[DFT (r2SCAN)] orthorhombic Cd3ZnSTe3 (Amm2, #38), neutral antisite Te on the S sublattice (Te_S), relative to the pure elements, supercell of 32 atoms: energy of formation = 0.0 eV
[r²SCAN+SOC] trigonal InAl5P4Sb2 (P3m1, #156), neutral antisite Al on the Sb sublattice (Al_Sb) (next to 1 Al and 3 In), relative to the pure elements, supercell of 48 atoms (remark: doubtful: it includes the strain energy of another functional's geometry): energy of formation = 0.5 eV
[PET-OMat-S (machine-learned potential)] RuNi4Al5 (P4/m), neutral Ru-on-Ni antisite, 30-atom cell, from the pure elements: energy of formation = -0.1 eV
[PET-MAD-S 1.6 (machine-learned potential)] Sr2ScAu4Ga3 (P-4m2), neutral Au-on-Ga antisite (5-fold site), 30-atom cell, from the pure elements: energy of formation = 0.3 eV
[DFT (r2SCAN)] hexagonal La7Ir3 (P63mc, #186), neutral La vacancy (V_La) (site 3 of 3), 40-atom host supercell, La-rich regime: energy of formation = 1.9 eV
[hybrid DFT (HSE06)] rhombohedral Mg2Pt3Ga2 (R-3m, #166), neutral interstitial Ga (Ga_i), relative to the pure elements, supercell of 28 atoms (remark: doubtful: it includes the strain energy of another functional's geometry): energy of formation = 1.0 eV
[PET-MAD-S 1.6 (machine-learned potential)] monoclinic Li3LaAt6 (C2, #5), neutral Li vacancy (V_Li) (site 3 of 3), relative to the pure elements, supercell of 30 atoms: energy of formation = 2.6 eV
[DFT (r2SCAN)] W3MoSi8 (Cmmm), neutral W vacancy (site 1 of 2), 24-atom cell, from the pure elements: energy of formation = 3.9 eV
[DFT (r2SCAN)] orthorhombic HfTa3C4 (Cmmm, #65), neutral Hf vacancy (V_Hf), relative to the pure elements, supercell of 32 atoms: energy of formation = 5.1 eV
[SOGGA11] tetragonal MnFePt2Ni12 (P4/mmm, #123), neutral antisite Ni on the Pt sublattice (Ni_Pt) (site 2 of 2), relative to the pure elements, supercell of 32 atoms (remark: doubtful: it includes the strain energy of another functional's geometry): energy of formation = -0.1 eV
[DFT (PBEsol)] monoclinic In2Ga3PAs4 (Cm, #8), neutral In vacancy (V_In), relative to the pure elements, supercell of 30 atoms: energy of formation = 3.2 eV
[mBEEF] rhombohedral ScZrP2 (R-3m, #166), neutral Zr vacancy (V_Zr), relative to the pure elements, supercell of 52 atoms (remark: doubtful: it includes the strain energy of another functional's geometry): energy of formation = 3.7 eV
[DFT (r2SCAN)] orthorhombic Ag6Cu5Al (Amm2, #38), neutral B in an interstitial position (B_i), relative to the pure elements, supercell of 36 atoms: energy of formation = 1.3 eV
[DFT (r2SCAN)] Fe4CoNi3B4 (Amm2), neutral H interstitial, 36-atom cell, from the pure elements: energy of formation = 0.5 eV
[r²SCAN+D3(BJ)-ATM] monoclinic YSc5InN7 (Cm, #8), neutral N vacancy (V_N) (site 7 of 7), relative to the pure elements, supercell of 28 atoms: energy of formation = 4.3 eV
[DFT (LDA)] tetragonal Ga4AlSb5 (I-4, #82), neutral Sb vacancy (V_Sb) (next to 4 Ga), relative to the pure elements, supercell of 30 atoms (remark: doubtful): energy of formation = 3.1 eV
[DFT (PBEsol)] tetragonal NiCo2Te4 (I41/amd, #141), neutral Co vacancy (V_Co), relative to the pure elements, supercell of 28 atoms: energy of formation = 1.4 eV
[hybrid DFT (HSE06)] monoclinic In2PSb (Pm, #6), neutral antisite In on the P sublattice (In_P) (site 2 of 3), relative to the pure elements, supercell of 24 atoms (remark: doubtful: it includes the strain energy of another functional's geometry): energy of formation = 2.2 eV
[DFT (PBEsol)] rhombohedral SnSiO3 (R-3, #148), neutral Sn vacancy (V_Sn), relative to the pure elements, supercell of 30 atoms: energy of formation = 4.8 eV
[r²SCAN+SOC] tetragonal AuAg5Te8 (I-4, #82), neutral interstitial Au (Au_i), relative to the pure elements, supercell of 28 atoms (remark: doubtful: it includes the strain energy of another functional's geometry): energy of formation = 0.7 eV
[DFT (LDA)] orthorhombic Cd2HgZnTe4 (Pmm2, #25), neutral antisite Cd on the Zn sublattice (Cd_Zn), relative to the pure elements, supercell of 32 atoms (remark: doubtful: it includes the strain energy of another functional's geometry): energy of formation = -0.1 eV
[DFT (r2SCAN)] AuCu5Ga2 (I4/mmm), neutral Au-on-Cu antisite (next to 2 Au, 6 Cu and 4 Ga), 32-atom cell, from the pure elements: energy of formation = 0.2 eV
[PET-OMAD-S (machine-learned potential)] hexagonal Ta2IrAl3 (P63/mmc, #194), neutral Ir vacancy (V_Ir), relative to the pure elements, supercell of 36 atoms: energy of formation = 3.2 eV
[PET-MAD-S 1.6 (machine-learned potential)] tetragonal Ta2MoZn (P4/mmm, #123), neutral Zn vacancy (V_Zn), relative to the pure elements, supercell of 32 atoms: energy of formation = 2.2 eV